Relaxed structures from a DFT study of an O vacancy near the interface of amorphous Al2O3 on SnO(001)

They can include metastable forms and reference structures, such as a clean host or a free molecule. Learned potentials proposed many of the starting structures, and made any amorphous part.

A reaction's end (Al50H2O122Sn48), relaxed in r2SCAN+rVV10:
222
Lattice="10.7281 0 0 0 10.7281 0 0 0 28.4067" pbc="T T T"
Sn 7.113 1.928 1.649
Sn 9.943 4.71 1.619
Sn 7.14 7.355 1.626
Sn 9.72 10.09 1.649
Sn 1.77 2.024 1.686
Sn 4.506 4.634 1.656
Sn 1.822 7.439 1.848
Sn 4.312 9.986 1.858
O 8.555 3.327 2.692
O 5.691 0.569 2.837
O 0.342 0.724 2.8
O 5.893 5.946 2.805
O 3.207 6.033 2.836
O 8.575 6.011 2.775
O 5.719 8.614 2.809
O 8.413 8.697 2.847
O 0.353 8.788 2.829
O 8.366 0.663 2.937
O 3.179 3.347 2.889
O 5.86 3.257 2.852
O 0.494 3.41 2.889
O 0.538 6.105 2.88
O 3.001 0.677 2.965
O 3.033 8.698 3.143
Sn 7.243 4.636 3.904
Sn 4.454 1.986 4.015
Sn 9.793 2.042 3.967
Sn 1.845 4.688 4.022
Sn 9.797 7.382 3.968
Sn 7.076 10.004 4.01
Sn 4.526 7.273 4.051
Sn 1.621 10.113 4.075
Sn 7.207 1.837 6.38
Sn 4.501 4.625 6.381
Sn 1.808 1.916 6.535
Sn 9.905 4.616 6.519
Sn 7.187 7.237 6.529
Sn 1.806 7.303 6.526
Sn 4.393 9.96 6.543
Sn 9.759 9.96 6.525
H 5.895 3.251 6.599
O 0.381 0.598 7.63
O 5.752 0.652 7.627
O 8.462 3.241 7.617
O 3.196 5.953 7.62
O 0.388 8.638 7.642
O 5.76 8.584 7.639
O 8.443 0.542 7.733
O 3.043 0.552 7.715
O 0.523 3.276 7.713
O 3.338 3.251 7.663
O 5.899 5.775 7.68
O 8.597 5.947 7.655
O 0.541 5.954 7.7
O 8.439 8.603 7.731
O 3.085 8.614 7.763
H 5.923 3.184 8.721
Sn 9.807 1.909 8.799
Sn 1.906 4.606 8.803
Sn 4.493 7.227 8.811
Sn 9.861 7.275 8.824
Sn 1.708 9.96 8.829
Sn 7.088 9.956 8.822
Sn 4.451 1.851 8.927
Sn 7.271 4.597 8.914
Sn 1.802 1.792 11.303
Sn 9.966 4.45 11.274
Sn 1.936 7.204 11.328
Sn 7.144 7.217 11.345
Sn 9.726 9.937 11.322
Sn 7.129 1.818 11.412
Sn 4.664 4.491 11.361
Sn 4.387 9.852 11.426
O 0.322 0.511 12.405
O 3.27 3.115 12.379
O 8.611 3.172 12.436
O 3.319 5.824 12.428
O 8.671 5.862 12.367
O 0.388 8.539 12.362
O 5.697 0.476 12.537
O 0.569 3.164 12.517
O 6.002 5.838 12.549
O 0.641 5.861 12.463
O 5.774 8.532 12.54
O 3.003 0.459 12.558
O 8.365 0.472 12.572
O 8.463 8.519 12.613
O 5.925 3.16 12.674
O 3.074 8.494 12.682
Sn 9.915 7.175 13.379
Sn 1.979 4.448 13.561
Sn 4.439 1.824 13.721
Sn 9.871 1.857 13.675
Sn 7.322 4.512 13.689
Sn 1.669 9.892 13.693
Sn 7.069 9.878 13.721
Sn 4.523 7.147 13.757
O 10.496 4.572 15.615
Al 10.417 6.533 15.891
O 1.525 6.266 16.06
O 3.099 8.811 16.403
Al 1.385 4.538 16.533
O 0.118 8.206 16.663
O 8.949 6.067 16.91
Al 1.898 7.727 16.95
O 2.611 3.506 17.058
Al 9.536 4.39 17.09
O 8.895 0.055 17.297
O 0.57 1.64 17.296
O 8.636 2.976 17.561
Al 9.876 9.3 17.63
Al 3.875 9.8 17.573
O 5.816 4.047 17.653
Al 2.195 2.017 17.813
O 3.396 0.715 17.885
Al 9.703 1.533 17.868
O 0.285 4.714 18.049
O 8.316 8.546 17.955
O 5.655 9.413 17.967
Al 7.337 10.223 18.168
Al 6.966 2.982 18.361
Al 8.36 6.854 18.375
O 4.365 6.696 18.476
O 1.728 7.11 18.646
O 6.706 1.24 18.684
O 6.758 6.643 18.907
Al 5.739 5.147 19.007
Al 5.533 7.911 18.965
O 3.054 9.323 19.089
O 10.71 9.441 19.203
Al 0.495 5.919 19.362
O 9.586 1.254 19.589
O 9.454 6.194 19.585
O 2.196 1.946 19.675
Al 3.232 6.164 19.681
Al 3.012 0.282 19.813
O 7.087 4.084 19.792
Al 1.58 8.581 19.925
O 7.678 10.124 19.956
O 1.889 5.019 20.185
O 4.569 5.154 20.422
Al 9.533 10.09 20.441
Al 6.425 0.788 20.456
O 4.561 0.588 20.644
O 5.676 8.404 20.695
Al 2.091 3.313 20.802
O 0.538 7.285 20.774
O 2.988 7.364 21.023
Al 9.978 2.041 21.065
O 1.886 10.005 21.08
O 8.934 8.48 21.301
O 6.24 2.304 21.413
Al 9.408 6.693 21.36
Al 7.22 9.011 21.526
O 0.569 3.066 21.596
Al 7.241 3.895 21.563
O 10.052 0.415 21.822
O 3.558 3.174 21.796
O 8.842 3.159 21.824
O 7.855 5.813 21.889
Al 4.45 7.928 21.903
Al 4.619 1.798 21.96
Al 1.475 6.437 22.074
O 6.852 10.688 22.096
Al 4.334 4.848 22.216
O 10.57 5.596 22.35
O 4.976 6.499 22.727
Al 2.087 9.492 22.74
Al 10.1 3.913 22.927
O 2.619 5.292 22.892
O 6.008 4.328 23.004
O 3.848 9.221 22.958
Al 6.72 6.347 23.139
O 6.899 8.242 23.09
O 1.481 7.857 23.225
Al 10.493 0.583 23.534
Al 7.381 0.61 23.61
O 4.38 1.08 23.551
O 1.354 10.623 23.841
O 10.483 2.3 23.927
O 7.282 2.268 24.119
O 8.944 10.679 24.121
O 9.104 4.404 24.342
Al 4.659 9.978 24.352
O 3.988 3.674 24.642
Al 2.645 4.825 24.624
Al 5.856 3.353 24.67
O 7.138 6.625 24.845
O 6.408 10.397 24.817
Al 1.437 7.449 24.933
Al 6.926 8.438 24.897
Al 3.725 1.831 25.091
O 1.062 4.299 25.193
O 5.127 8.402 25.249
Al 8.379 2.982 25.424
O 2.878 6.437 25.404
O 10.66 6.722 25.458
Al 0.478 2.542 25.575
O 3.592 10.61 25.63
O 2.087 1.836 25.699
Al 10.078 5.027 25.699
Al 1.675 0.002 25.813
O 1.414 8.913 25.814
O 5.286 2.034 25.884
O 6.973 4.02 25.9
Al 9.088 10.596 25.911
O 10.684 0.59 25.979
O 8.463 8.858 26.026
Al 7.056 5.705 26.347
Al 4.311 7.202 26.291
Al 6.313 0.739 26.419
O 8.016 1.185 26.414
O 9.844 3.321 26.451
Al 9.584 7.547 26.672
O 8.762 5.97 26.86
O 5.534 6.215 26.988
O 3.416 8.236 27.427
Al 3.878 9.991 27.39
Al 1.595 8.68 27.604
O 5.525 10.493 27.579
O 2.123 10.402 27.692
O 10.673 8.136 27.891

A reaction's end (Al50H2O122Sn48), relaxed in r2SCAN+rVV10 under constraints:
222
Lattice="10.7281 0 0 0 10.7281 0 0 0 28.4067" pbc="T T T"
Sn 7.162 7.411 1.646
Sn 1.704 1.992 1.699
Sn 7.065 1.981 1.663
Sn 4.515 4.603 1.667
Sn 9.958 4.765 1.652
Sn 9.688 10.128 1.66
Sn 1.836 7.393 1.852
Sn 4.28 9.943 1.869
O 8.525 3.409 2.686
O 5.627 0.58 2.822
O 5.927 5.952 2.771
O 8.604 6.095 2.818
O 5.716 8.616 2.821
O 0.359 8.791 2.754
O 0.268 0.729 2.866
O 8.301 0.744 2.946
O 3.149 3.276 2.86
O 5.834 3.267 2.927
O 0.47 3.416 2.886
O 3.237 5.966 2.858
O 8.411 8.786 2.892
O 2.935 0.611 2.968
O 0.57 6.109 2.951
O 3.03 8.63 3.164
Sn 7.247 4.687 3.915
Sn 4.396 1.949 4.014
Sn 9.73 2.09 3.991
Sn 1.872 4.644 4.049
Sn 9.822 7.444 3.99
Sn 7.037 10.071 4.035
Sn 4.546 7.226 4.067
Sn 1.582 10.069 4.079
Sn 7.007 2.049 6.379
Sn 4.681 4.412 6.389
Sn 1.694 1.886 6.482
Sn 9.992 4.701 6.463
Sn 1.904 7.207 6.481
Sn 7.209 7.364 6.465
Sn 4.33 9.842 6.488
Sn 9.643 10.104 6.458
O 0.377 8.673 7.433
O 0.228 0.63 7.649
O 5.552 0.551 7.604
O 3.269 3.085 7.649
O 8.525 3.457 7.579
O 3.319 5.803 7.596
O 6.041 5.824 7.639
O 8.713 6.137 7.64
O 5.746 8.555 7.601
O 2.867 0.417 7.689
O 8.251 0.756 7.724
O 0.52 3.309 7.654
O 0.639 5.988 7.732
O 8.429 8.78 7.713
O 3.07 8.491 7.795
H 6.15 2.919 8.382
Sn 9.712 2.003 8.766
Sn 1.962 4.558 8.771
Sn 4.542 7.139 8.778
Sn 9.959 7.436 8.768
Sn 1.578 9.854 8.78
Sn 7.009 10.048 8.786
Sn 4.162 1.591 8.89
Sn 7.513 4.885 8.857
H 6.429 2.675 9.078
Sn 1.745 1.745 11.323
Sn 4.688 4.407 11.341
Sn 9.978 4.48 11.282
Sn 1.952 7.169 11.3
Sn 9.675 9.973 11.346
Sn 7.165 7.247 11.351
Sn 4.354 9.802 11.449
Sn 7.076 1.822 11.482
O 0.381 8.552 12.316
O 3.249 3.034 12.357
O 8.59 3.223 12.435
O 3.349 5.749 12.38
O 8.697 5.913 12.368
O 0.263 0.528 12.458
O 0.55 3.175 12.501
O 6.033 5.803 12.481
O 0.668 5.868 12.473
O 2.939 0.385 12.561
O 5.63 0.438 12.57
O 5.769 8.499 12.55
O 8.307 0.515 12.65
O 3.07 8.42 12.705
O 8.46 8.563 12.652
O 5.894 3.134 12.779
Sn 9.937 7.205 13.382
Sn 1.995 4.427 13.543
Sn 9.833 1.896 13.704
Sn 7.319 4.54 13.701
Sn 4.526 7.076 13.735
Sn 1.635 9.836 13.702
Sn 4.377 1.781 13.755
Sn 7.029 9.87 13.763
O 10.513 4.58 15.613
Al 10.438 6.54 15.892
O 1.546 6.268 16.055
O 3.12 8.811 16.397
Al 1.399 4.543 16.537
O 0.137 8.207 16.67
O 8.965 6.073 16.908
O 2.625 3.504 17.046
Al 1.92 7.728 16.952
Al 9.55 4.396 17.088
O 8.911 0.059 17.297
O 0.584 1.639 17.293
O 8.652 2.981 17.561
Al 9.893 9.303 17.634
Al 3.891 9.803 17.57
O 5.833 4.05 17.653
Al 2.209 2.018 17.809
O 3.412 0.718 17.88
Al 9.718 1.536 17.871
O 0.3 4.719 18.046
O 8.331 8.55 17.955
O 5.67 9.416 17.968
Al 7.353 10.225 18.17
Al 6.982 2.986 18.364
Al 8.375 6.858 18.375
O 4.378 6.699 18.476
O 1.744 7.111 18.646
O 6.723 1.243 18.685
O 6.772 6.647 18.906
Al 5.755 5.15 19.008
Al 5.546 7.914 18.967
O 3.063 9.326 19.083
O 10.723 9.444 19.207
Al 0.509 5.923 19.365
O 9.602 1.258 19.592
O 9.467 6.195 19.584
O 2.211 1.949 19.671
Al 3.247 6.167 19.684
Al 3.025 0.284 19.813
O 7.101 4.088 19.793
Al 1.594 8.584 19.926
O 7.692 10.127 19.958
O 1.903 5.019 20.182
O 4.583 5.156 20.423
Al 9.547 10.091 20.447
Al 6.439 0.79 20.458
O 4.574 0.59 20.643
O 5.688 8.407 20.697
Al 2.104 3.314 20.802
O 0.552 7.287 20.772
O 3.001 7.367 21.023
Al 9.991 2.042 21.07
O 1.902 10.007 21.079
O 8.946 8.481 21.303
O 6.252 2.307 21.412
Al 9.418 6.693 21.361
Al 7.232 9.013 21.53
O 0.583 3.068 21.597
Al 7.253 3.897 21.566
O 10.063 0.416 21.827
O 3.571 3.176 21.793
O 8.854 3.164 21.824
O 7.865 5.817 21.89
Al 4.462 7.932 21.906
Al 4.631 1.8 21.961
Al 1.487 6.44 22.076
O 6.863 10.69 22.098
Al 4.346 4.85 22.218
O 10.582 5.599 22.348
O 4.987 6.501 22.727
Al 2.098 9.496 22.742
Al 10.111 3.917 22.93
O 2.63 5.294 22.89
O 6.019 4.33 23.004
O 3.858 9.224 22.959
Al 6.73 6.349 23.143
O 6.908 8.244 23.093
O 1.491 7.86 23.224
Al 10.501 0.584 23.543
Al 7.387 0.612 23.615
O 4.391 1.083 23.551
O 1.365 10.629 23.839
O 10.489 2.304 23.927
O 7.292 2.272 24.12
O 8.95 10.679 24.124
O 9.111 4.409 24.342
Al 4.667 9.979 24.357
O 3.998 3.677 24.64
Al 2.654 4.828 24.623
Al 5.864 3.356 24.672
O 7.144 6.627 24.848
O 6.414 10.4 24.822
Al 1.443 7.452 24.934
Al 6.933 8.44 24.902
Al 3.734 1.833 25.091
O 1.068 4.304 25.188
O 5.134 8.404 25.251
Al 8.387 2.986 25.426
O 2.886 6.44 25.402
O 10.668 6.726 25.464
Al 0.486 2.547 25.574
O 3.6 10.616 25.632
O 2.095 1.842 25.697
Al 10.083 5.032 25.702
Al 1.683 0.007 25.812
O 1.421 8.918 25.808
O 5.294 2.037 25.884
O 6.98 4.024 25.901
Al 9.094 10.598 25.915
O 10.69 0.594 25.97
O 8.468 8.861 26.028
Al 4.316 7.206 26.295
Al 6.318 0.743 26.428
O 8.022 1.187 26.418
Al 7.061 5.708 26.352
O 9.852 3.326 26.451
Al 9.59 7.552 26.679
O 8.768 5.974 26.861
O 5.54 6.22 26.993
O 3.416 8.24 27.424
Al 3.88 9.995 27.398
Al 1.597 8.687 27.598
O 5.526 10.501 27.588
O 2.125 10.408 27.687
O 10.676 8.156 27.892

A reaction's end (Al50H2O122Sn48), relaxed in r2SCAN+rVV10 under constraints:
222
Lattice="10.7281 0 0 0 10.7281 0 0 0 28.4067" pbc="T T T"
Sn 9.956 4.753 1.649
Sn 7.177 7.42 1.646
Sn 1.687 1.967 1.704
Sn 7.056 1.986 1.658
Sn 4.516 4.59 1.657
Sn 9.691 10.122 1.667
Sn 1.843 7.37 1.841
Sn 4.283 9.931 1.863
O 8.515 3.412 2.684
O 5.936 5.952 2.748
O 0.371 8.771 2.742
O 5.62 0.58 2.813
O 3.141 3.251 2.844
O 8.614 6.099 2.812
O 5.726 8.618 2.821
O 0.256 0.709 2.897
O 8.293 0.749 2.934
O 5.824 3.269 2.931
O 0.457 3.397 2.887
O 3.247 5.941 2.856
O 0.581 6.084 2.945
O 8.422 8.792 2.909
O 2.928 0.585 2.965
O 3.043 8.602 3.153
Sn 7.246 4.69 3.908
Sn 4.39 1.935 4.006
Sn 9.707 2.082 4.003
Sn 1.867 4.622 4.036
Sn 9.835 7.435 3.99
Sn 7.039 10.087 4.041
Sn 4.556 7.22 4.052
Sn 1.585 10.042 4.079
Sn 7.007 2.042 6.388
Sn 4.683 4.402 6.385
Sn 10.032 4.667 6.447
Sn 1.708 1.851 6.468
Sn 1.934 7.162 6.478
Sn 7.239 7.353 6.457
Sn 4.359 9.802 6.468
Sn 9.663 10.072 6.458
O 0.411 8.624 7.42
O 5.574 0.558 7.587
O 3.243 3.023 7.625
O 0.519 3.267 7.648
O 8.535 3.427 7.566
O 3.369 5.741 7.62
O 6.085 5.856 7.622
O 8.758 6.114 7.613
O 5.779 8.565 7.6
O 2.884 0.355 7.653
O 0.248 0.585 7.657
O 8.282 0.721 7.687
O 0.681 5.941 7.734
O 8.463 8.756 7.727
O 3.104 8.439 7.783
H 5.63 3.44 8.491
Sn 9.726 1.97 8.756
Sn 1.98 4.502 8.776
Sn 7.563 4.869 8.829
Sn 4.582 7.12 8.78
Sn 9.992 7.402 8.764
Sn 1.601 9.809 8.768
Sn 7.035 10.04 8.777
Sn 4.157 1.518 8.873
H 5.338 3.711 9.173
Sn 1.758 1.744 11.319
Sn 9.996 4.484 11.275
Sn 1.982 7.146 11.344
Sn 9.702 9.951 11.289
Sn 7.059 1.879 11.394
Sn 4.68 4.457 11.444
Sn 7.17 7.246 11.36
Sn 4.357 9.798 11.431
O 0.417 8.519 12.303
O 0.265 0.499 12.428
O 3.242 3.038 12.394
O 8.584 3.234 12.394
O 8.709 5.918 12.361
O 5.635 0.478 12.495
O 8.304 0.535 12.517
O 0.543 3.146 12.5
O 0.674 5.837 12.496
O 3.355 5.758 12.512
O 5.794 8.533 12.545
O 2.946 0.384 12.555
O 6.05 5.846 12.556
O 8.49 8.58 12.626
O 3.096 8.43 12.725
O 5.903 3.157 12.792
Sn 9.946 7.208 13.378
Sn 9.804 1.869 13.648
Sn 1.968 4.394 13.59
Sn 4.4 1.767 13.745
Sn 7.353 4.536 13.714
Sn 1.638 9.838 13.694
Sn 7.056 9.927 13.698
Sn 4.557 7.134 13.798
O 10.497 4.594 15.616
Al 10.425 6.549 15.894
O 1.536 6.278 16.055
O 3.105 8.824 16.398
Al 1.386 4.552 16.541
O 0.124 8.216 16.67
O 8.95 6.087 16.908
Al 1.907 7.738 16.952
O 2.617 3.528 17.073
Al 9.533 4.41 17.089
O 8.902 0.071 17.298
O 0.573 1.663 17.29
O 8.639 2.992 17.56
O 5.824 4.065 17.65
Al 9.882 9.315 17.633
Al 3.878 9.817 17.57
Al 2.198 2.034 17.816
O 3.398 0.732 17.882
Al 9.708 1.55 17.869
O 0.283 4.732 18.047
O 8.319 8.564 17.954
O 5.658 9.43 17.966
Al 7.342 10.239 18.17
Al 6.97 2.998 18.362
Al 8.361 6.872 18.375
O 4.365 6.712 18.474
O 1.731 7.122 18.646
O 6.71 1.255 18.684
O 6.759 6.66 18.906
Al 5.743 5.163 19.006
Al 5.533 7.927 18.966
O 3.053 9.338 19.084
O 10.713 9.456 19.206
Al 0.495 5.935 19.365
O 9.593 1.272 19.59
O 9.454 6.209 19.584
O 2.196 1.958 19.677
Al 3.234 6.178 19.681
Al 3.013 0.294 19.815
O 7.088 4.1 19.792
Al 1.584 8.594 19.926
O 7.682 10.14 19.958
O 1.89 5.032 20.183
O 4.571 5.168 20.42
Al 9.536 10.103 20.446
Al 6.428 0.802 20.457
O 4.563 0.602 20.643
O 5.676 8.42 20.696
Al 2.092 3.327 20.804
O 0.54 7.299 20.772
O 2.989 7.379 21.02
Al 9.98 2.055 21.069
O 1.891 10.018 21.079
O 8.935 8.494 21.303
O 6.241 2.32 21.412
Al 9.406 6.706 21.361
Al 7.221 9.026 21.529
O 0.571 3.081 21.599
Al 7.242 3.909 21.565
O 10.052 0.429 21.825
O 3.56 3.188 21.793
O 8.843 3.176 21.823
O 7.854 5.829 21.889
Al 4.45 7.944 21.904
Al 4.62 1.812 21.961
Al 1.475 6.451 22.074
O 6.852 10.702 22.097
Al 4.335 4.862 22.216
O 10.57 5.611 22.348
O 4.976 6.513 22.725
Al 2.087 9.507 22.742
Al 10.1 3.928 22.93
O 2.619 5.306 22.889
O 6.008 4.343 23.004
O 3.848 9.235 22.958
Al 6.719 6.36 23.142
O 6.898 8.256 23.093
O 1.48 7.871 23.223
Al 10.49 0.596 23.54
Al 7.377 0.624 23.614
O 4.381 1.094 23.55
O 1.355 10.641 23.838
O 10.477 2.315 23.928
O 7.281 2.284 24.119
O 8.94 10.691 24.123
O 9.101 4.42 24.343
Al 4.658 9.991 24.355
O 3.987 3.688 24.639
Al 2.643 4.838 24.622
Al 5.854 3.368 24.671
O 7.134 6.638 24.847
O 6.405 10.411 24.822
Al 1.434 7.462 24.932
Al 6.924 8.451 24.901
Al 3.724 1.845 25.091
O 1.058 4.314 25.188
O 5.125 8.415 25.25
Al 8.377 2.997 25.425
O 2.877 6.451 25.4
O 10.659 6.737 25.463
Al 0.476 2.558 25.574
O 3.591 10.626 25.63
O 2.085 1.852 25.697
Al 10.073 5.043 25.702
Al 1.673 0.018 25.811
O 1.411 8.929 25.805
O 5.284 2.049 25.884
O 6.97 4.035 25.901
Al 9.085 10.61 25.914
O 10.681 0.605 25.971
O 8.461 8.872 26.028
Al 4.308 7.215 26.291
Al 6.308 0.755 26.427
O 8.012 1.199 26.417
Al 7.053 5.719 26.352
O 9.842 3.337 26.451
Al 9.582 7.563 26.68
O 8.76 5.985 26.86
O 5.532 6.232 26.993
O 3.408 8.249 27.42
Al 3.873 10.004 27.394
Al 1.59 8.696 27.593
O 5.516 10.513 27.586
O 2.118 10.415 27.686
O 10.672 8.161 27.892

A reaction's end (Al50H2O122Sn48), relaxed in r2SCAN+rVV10:
222
Lattice="10.7281 0 0 0 10.7281 0 0 0 28.4067" pbc="T T T"
Sn 7.102 1.939 1.644
Sn 9.932 4.718 1.618
Sn 7.137 7.365 1.622
Sn 9.714 10.098 1.646
Sn 1.758 2.033 1.683
Sn 4.494 4.647 1.652
Sn 1.818 7.446 1.843
Sn 4.306 9.998 1.853
O 8.541 3.335 2.69
O 5.682 0.582 2.835
O 0.332 0.731 2.8
O 5.845 3.271 2.845
O 3.201 6.043 2.84
O 5.886 5.959 2.797
O 8.569 6.019 2.777
O 5.717 8.627 2.8
O 8.411 8.706 2.847
O 0.352 8.794 2.824
O 8.356 0.671 2.93
O 0.479 3.417 2.886
O 3.164 3.357 2.884
O 0.532 6.111 2.874
O 2.991 0.687 2.96
O 3.031 8.709 3.138
Sn 7.23 4.646 3.9
Sn 4.442 1.999 4.011
Sn 9.781 2.05 3.964
Sn 1.834 4.696 4.02
Sn 4.523 7.286 4.047
Sn 9.793 7.39 3.966
Sn 7.069 10.014 4.006
Sn 1.615 10.121 4.07
Sn 7.195 1.85 6.374
Sn 4.491 4.638 6.375
Sn 1.795 1.926 6.527
Sn 9.893 4.628 6.512
Sn 7.184 7.249 6.523
Sn 1.804 7.313 6.518
Sn 4.386 9.973 6.535
Sn 9.752 9.971 6.517
H 5.88 3.263 6.589
O 0.368 0.608 7.625
O 5.739 0.665 7.624
O 8.447 3.254 7.611
O 3.19 5.964 7.619
O 0.387 8.649 7.629
O 5.758 8.596 7.63
O 3.03 0.562 7.705
O 8.43 0.555 7.721
O 0.509 3.286 7.705
O 3.324 3.262 7.655
O 5.893 5.786 7.67
O 0.536 5.964 7.689
O 8.591 5.96 7.654
O 8.438 8.616 7.727
O 3.084 8.625 7.758
H 5.908 3.196 8.714
Sn 9.794 1.92 8.792
Sn 1.895 4.616 8.795
Sn 4.489 7.241 8.804
Sn 9.86 7.288 8.816
Sn 1.701 9.971 8.821
Sn 7.081 9.968 8.814
Sn 4.437 1.864 8.921
Sn 7.26 4.609 8.907
Sn 1.79 1.804 11.295
Sn 9.956 4.463 11.266
Sn 1.932 7.216 11.321
Sn 7.141 7.232 11.337
Sn 9.718 9.949 11.316
Sn 7.118 1.832 11.404
Sn 4.653 4.505 11.354
Sn 4.381 9.866 11.418
O 0.312 0.522 12.402
O 3.256 3.127 12.371
O 8.598 3.186 12.428
O 3.313 5.837 12.426
O 8.665 5.876 12.362
O 0.385 8.55 12.355
O 2.994 0.472 12.548
O 5.687 0.49 12.532
O 0.554 3.175 12.509
O 0.636 5.873 12.454
O 5.996 5.853 12.535
O 5.771 8.547 12.531
O 8.355 0.485 12.564
O 8.46 8.533 12.609
O 5.911 3.175 12.665
O 3.071 8.508 12.675
Sn 9.91 7.187 13.372
Sn 1.969 4.459 13.555
Sn 4.428 1.839 13.713
Sn 9.859 1.87 13.668
Sn 7.311 4.527 13.68
Sn 4.52 7.162 13.748
Sn 1.663 9.904 13.685
Sn 7.061 9.892 13.714
O 10.489 4.585 15.611
Al 10.414 6.544 15.884
O 1.521 6.276 16.054
O 3.095 8.822 16.396
Al 1.378 4.549 16.529
O 0.115 8.218 16.656
O 8.945 6.08 16.906
Al 1.895 7.738 16.944
O 2.608 3.518 17.049
Al 9.53 4.404 17.086
O 8.893 0.068 17.291
O 0.567 1.652 17.288
O 8.633 2.988 17.555
O 5.814 4.06 17.649
Al 9.875 9.313 17.624
Al 3.872 9.812 17.566
Al 2.193 2.029 17.805
O 3.394 0.728 17.877
Al 9.701 1.545 17.861
O 8.313 8.56 17.949
O 0.281 4.725 18.043
O 5.653 9.425 17.961
Al 7.335 10.234 18.162
Al 6.964 2.994 18.356
Al 8.357 6.868 18.37
O 4.362 6.708 18.47
O 1.724 7.122 18.64
O 6.704 1.252 18.679
O 6.755 6.657 18.902
Al 5.738 5.16 19.002
Al 5.529 7.924 18.959
O 3.052 9.335 19.082
O 10.708 9.452 19.198
Al 0.492 5.932 19.358
O 9.585 1.268 19.583
O 9.451 6.206 19.579
O 2.195 1.958 19.668
Al 3.231 6.175 19.677
Al 3.01 0.293 19.808
O 7.086 4.097 19.786
Al 1.579 8.592 19.918
O 7.677 10.136 19.951
O 1.887 5.03 20.179
O 4.567 5.165 20.417
Al 9.531 10.1 20.436
Al 6.424 0.799 20.45
O 4.559 0.6 20.638
O 5.673 8.417 20.69
Al 2.09 3.324 20.797
O 0.536 7.297 20.768
O 2.986 7.375 21.017
Al 9.976 2.052 21.059
O 1.884 10.016 21.074
O 8.932 8.491 21.296
O 6.237 2.316 21.407
Al 9.405 6.704 21.354
Al 7.217 9.023 21.521
O 0.568 3.076 21.593
Al 7.239 3.906 21.558
O 10.049 0.426 21.816
O 3.556 3.185 21.789
O 8.841 3.172 21.817
O 7.853 5.825 21.883
Al 4.447 7.94 21.898
Al 4.617 1.809 21.955
Al 1.473 6.448 22.069
O 6.85 10.699 22.09
Al 4.332 4.859 22.212
O 10.568 5.607 22.343
O 4.974 6.51 22.721
Al 2.084 9.503 22.735
Al 10.099 3.924 22.921
O 2.617 5.303 22.886
O 6.006 4.34 22.999
O 3.845 9.233 22.952
Al 6.717 6.358 23.134
O 6.896 8.253 23.085
O 1.479 7.868 23.219
Al 10.49 0.593 23.528
O 4.378 1.092 23.545
Al 7.379 0.62 23.605
O 1.351 10.634 23.835
O 10.476 2.31 23.923
O 7.28 2.279 24.112
O 8.942 10.688 24.116
O 9.101 4.415 24.335
Al 4.657 9.988 24.347
O 3.986 3.685 24.636
Al 2.643 4.836 24.618
Al 5.853 3.364 24.664
O 7.135 6.636 24.839
O 6.405 10.408 24.812
Al 1.434 7.46 24.927
Al 6.923 8.449 24.892
Al 3.723 1.841 25.085
O 1.058 4.309 25.185
O 5.124 8.413 25.243
Al 8.378 2.992 25.416
O 2.875 6.448 25.398
O 10.657 6.732 25.452
Al 0.475 2.552 25.57
O 3.59 10.622 25.624
O 2.084 1.847 25.692
Al 10.075 5.038 25.694
Al 1.672 0.013 25.808
O 1.413 8.924 25.806
O 5.283 2.045 25.878
O 6.971 4.031 25.893
Al 9.086 10.606 25.906
O 10.681 0.6 25.974
O 8.46 8.868 26.02
Al 7.053 5.715 26.341
Al 4.308 7.214 26.286
Al 6.31 0.75 26.415
O 8.014 1.195 26.408
O 9.841 3.333 26.445
Al 9.581 7.558 26.666
O 8.759 5.981 26.853
O 5.532 6.226 26.982
O 3.414 8.247 27.422
Al 3.875 10.002 27.385
Al 1.592 8.691 27.597
O 5.523 10.502 27.572
O 2.12 10.413 27.685
O 10.671 8.147 27.884
